* KZn2O(BO3) (R3, No. 146): r2SCAN meta-GGA total magnetic moment per atom 0.00 μB per atom
* Ca3LaPd4N4 (P4/mmm, No. 123): r²SCAN+rVV10 total magnetic moment per atom 0.00 μB per atom
* ZnInPS (Pmn21): HSE06 hybrid DFT total magnetic moment per atom 0.00 μB per atom
* V3IrB4 (Pmmm): r2SCAN meta-GGA total magnetic moment per atom 0.00 μB per atom
* Ba2Ca2TlBi (P4mm, No. 99): r2SCAN meta-GGA total magnetic moment per atom 0.00 μB per atom
* Zr3Rh2 (P63mc): r2SCAN meta-GGA total magnetic moment per atom 0.00 μB per atom
* NaBaBO3 (C2/m, No. 12): r²SCAN+rVV10 total magnetic moment per atom 0.00 μB per atom
* Y2AsTe3 (P-4m2): r²SCAN+rVV10 total magnetic moment per atom 0.00 μB per atom
* Mg4RhPd3 (Im-3m, No. 229): r2SCAN meta-GGA total magnetic moment per atom 0.00 μB per atom
* Ho2O3 (P-3m1, No. 164): r2SCAN meta-GGA (remark: 4f moments left out) total magnetic moment per atom 0.00 μB per atom
* CsPd3PbSe2 (R-3m, No. 166): r2SCAN meta-GGA (remark: the magnetic order is undecided) total magnetic moment per atom 0.13 μB per atom
* Tl2CaO2 (R-3m, No. 166): HSE06 hybrid DFT total magnetic moment per atom 0.00 μB per atom
* YNiF7 (P312, No. 149): r²SCAN+U total magnetic moment per atom 0.00 μB per atom
* wolframite-type MgWO4: HSE06 hybrid DFT total magnetic moment per atom 0.00 μB per atom
* Rb2CdSnTe4 (I-42m, No. 121): r²SCAN+rVV10 total magnetic moment per atom 0.00 μB per atom
* K3TlF4 (Pm-3m, No. 221): DFT-LDA total magnetic moment per atom 0.00 μB per atom